| formula | system | theory | remark | result |
|---|---|---|---|---|
| Ta in the Σ5 (001) twist grain boundary of BCC Mo | areal solute density 1/0.99 nm⁻² | DFT-PBEsol | only its sign in r2SCAN was checked against measurements | Rice-Wang strengthening energy per solute atom (positive = strengthening, negative = embrittling), solute in its most stable site on either fracture surface 0.12 eV |
| interstitial O at the metastable form of the coincidence interface of RuAl(110) with O-terminated α-quartz SiO2(0001) | 1.26 nm² of interface per solute atom, surface cell ratio 10:6, relative rotation 0°, residual SiO2 strain 1.1% / -1% | DFT-r2SCAN | this method missed its lab check; an idealized interface, with no sites tried inside the SiO2; the partner has distorted; the clean interface may be only metastable; may not be fully relaxed; the host has moments that may be an artifact; the interface was relaxed in a higher electronic state; the conductor would break within itself first; the fracture surfaces are metastable; the bare oxygen-rich face may have a lower form | Rice-Wang change in work of separation per solute atom, solute on the RuAl fracture surface (negative if embrittling) -0.93 eV; solute effect on work of separation, ΔW_sep per unit area, solute on the RuAl cleavage surface -0.12 J m-2 |
| Si at the coincidence interface of Rh(111) with Ta-terminated WC-type TaN(0001) | one solute atom per 1.00 nm², matched at 16:13 surface cells, rotated by 13.9°, TaN strained by 1.5% and 1.5% | DFT-r2SCAN | this method missed its lab check; an idealized interface, with no sites tried inside the TaN; the host has moments that may be an artifact; the conductor would break within itself first | Rice-Wang change in work of separation per solute atom, solute on the TaN fracture surface (negative if embrittling) 0.55 eV; solute effect on work of separation, ΔW_sep per unit area, solute on the TaN cleavage surface 0.09 J m-2 |
| interstitial F at the metastable form of the coincidence interface of Al-terminated θ-CuAl2(001) with Ta-terminated WC-type TaN(0001) | 1.08 nm² of interface per solute atom, surface cell ratio 3:15, relative rotation 15°, residual TaN strain 0.1% / -3.7% | DFT-r2SCAN | this method missed its lab check; an idealized interface, with no sites tried inside the TaN; the clean interface may be only metastable; the host has moments that may be an artifact; the conductor would break within itself first; the fracture surfaces are metastable | Rice-Wang change in work of separation per solute atom, solute on the CuAl2 fracture surface (negative if embrittling) -0.78 eV; solute effect on work of separation, ΔW_sep per unit area, solute on the CuAl2 cleavage surface -0.12 J m-2 |
| P substituting for Sc at the Al3Sc(111)/Ti-terminated TiN(111) coincidence interface | 0.87 nm² of interface per solute atom, surface cell ratio 1:4, relative rotation 0°, residual TiN strain -3.4% / -3.4% | DFT-r2SCAN | this method missed its lab check; an idealized interface, with no sites tried inside the TiN; the conductor would break within itself first | Rice-Wang change in work of separation per solute atom, solute on the Al3Sc fracture surface (negative if embrittling) 0.85 eV; solute effect on work of separation, ΔW_sep per unit area, solute on the Al3Sc cleavage surface 0.16 J m-2 |
| W-site Cl at the commensurate WSi2(110)/TaN(0001) heterointerface, with tetragonal WSi2 and Ta-terminated TaN of WC type | 0.71 nm² of interface per solute atom, surface cell ratio 4:9, relative rotation 0.2°, residual TaN strain 3.1% / 2.3% | DFT-r2SCAN | this method missed its lab check; an idealized interface, with no sites tried inside the TaN; the host has moments that may be an artifact; the conductor would break within itself first | Rice-Wang change in work of separation per solute atom, solute on the TaN fracture surface (negative if embrittling) -5.22 eV; solute effect on work of separation, ΔW_sep per unit area, solute on the TaN cleavage surface -1.18 J m-2 |
| F at the coherent interface of Ir(111) with Ru(0001) | one solute atom per 0.77 nm², matched at 1:1 surface cells, rotated by 0°, Ru strained by 0.5% and 0.5% | RPBE | the same calculation in r2SCAN missed its lab check; an idealized interface, with no sites tried inside the Ru; the conductor would break within itself first | Rice-Wang change in work of separation per solute atom, solute on the Ir fracture surface (negative if embrittling) -4.03 eV |
| W segregated to the coincidence interface between Mo(110) and N-terminated wurtzite AlN(000-1) | 0.84 nm² of interface per solute atom, surface cell ratio 6:5, relative rotation 19.5°, residual AlN strain 1.4% / -0.6% | DFT-r2SCAN | this method missed its lab check; an idealized interface, with no sites tried inside the AlN | Rice-Wang change in work of separation per solute atom, solute on the Mo fracture surface (negative if embrittling) 0.02 eV; change in ideal work of separation per area, solute remaining on the Mo surface 0.00 J m-2 |
| interstitial C at the coincidence interface of Al-terminated θ-CuAl2(001) with O-terminated α-quartz SiO2(0001) | 1.08 nm² of interface per solute atom, surface cell ratio 3:5, relative rotation 15°, residual SiO2 strain 3.5% / -0.4% | RPBE | the same calculation in r2SCAN missed its lab check; an idealized interface, with no sites tried inside the SiO2; the partner has distorted; the conductor would break within itself first; the fracture surfaces are metastable; the bare oxygen-rich face may have a lower form | Rice-Wang change in work of separation per solute atom, solute on the CuAl2 fracture surface (negative if embrittling) 0.81 eV |
| N at the coincidence interface of Ir(111) with Si-terminated 3C-SiC(111) | one solute atom per 0.77 nm², matched at 4:3 surface cells, rotated by 30°, SiC strained by 1.9% and 1.9% | RPBE | the same calculation in r2SCAN missed its lab check; an idealized interface, with no sites tried inside the SiC; the conductor would break within itself first; includes a transfer of charge that parted faces wouldn't have | Rice-Wang change in work of separation per solute atom, solute on the SiC fracture surface (negative if embrittling) -2.29 eV |
| Si substituting for Sc at the coincidence interface of Al3Sc(111) with Ti(0001) | one solute atom per 0.87 nm², matched at 1:4 surface cells, rotated by 0°, Ti strained by -1.6% and -1.6% | DFT-PBEsol | the same calculation in r2SCAN missed its lab check; an idealized interface, with no sites tried inside the Ti; the conductor would break within itself first | Rice-Wang change in work of separation per solute atom, solute on the Al3Sc fracture surface (negative if embrittling) 0.99 eV |
| Ti at the coincidence interface of Mo(110) with N-terminated WC-type TaN(0001) | one solute atom per 1.05 nm², matched at 15:14 surface cells, rotated by 0.4°, TaN strained by 1.4% and -0.7% | DFT-r2SCAN | this method missed its lab check; an idealized interface, with no sites tried inside the TaN; the fracture surfaces are metastable | Rice-Wang change in work of separation per solute atom, solute on the TaN fracture surface (negative if embrittling) -2.32 eV; solute effect on work of separation, ΔW_sep per unit area, solute on the TaN cleavage surface -0.35 J m-2 |
| grain-boundary Ru in fcc Cu, S11 (332)[1-10] symmetric tilt boundary | areal solute density 1/1.20 nm⁻² | DFT-r2SCAN | only its sign was checked against measurements | Rice-Wang strengthening energy per solute atom (positive = strengthening, negative = embrittling), solute in its most stable site on either fracture surface 0.10 eV; change in the Griffith work of interfacial separation due to the solute (most stable site on either fracture surface) 0.01 J m-2 |
| substitutional P on Al sites at the RuAl(110)/3C-SiC(111) interface (Si-terminated SiC) | 1.64 nm² of interface per solute atom, surface cell ratio 13:20, relative rotation 16.1°, residual SiC strain 0.8% / -1.3% | DFT-r2SCAN | this method missed its lab check; an idealized interface, with no sites tried inside the SiC; the host has moments that may be an artifact | Rice-Wang change in work of separation per solute atom, solute on the RuAl fracture surface (negative if embrittling) -0.16 eV; solute effect on work of separation, ΔW_sep per unit area, solute on the RuAl cleavage surface -0.02 J m-2 |
| interstitial H at the coincidence interface of Si-terminated CoSi2(111) with bcc Ta(110) | solute coverage 1 atom per 1.22 nm², 5:8 coincidence cell, 24.7° rotation, Ta strained 0.5% and -1.5% | DFT-PBEsol | the same calculation in r2SCAN missed its lab check; an idealized interface, with no sites tried inside the Ta; the conductor would break within itself first | Rice-Wang change in work of separation per solute atom, solute on the CoSi2 fracture surface (negative if embrittling) -0.14 eV |
| hcp Ru Σ7 (21-30)[0001] symmetrical tilt grain boundary with Al impurity | areal solute density 1/0.61 nm⁻² | DFT-PBEsol | only its sign in r2SCAN was checked against measurements; the host has moments that may be an artifact | ΔW_sep per solute atom (Rice-Wang), as-cleaved solute site, negative for embrittlement -0.34 eV |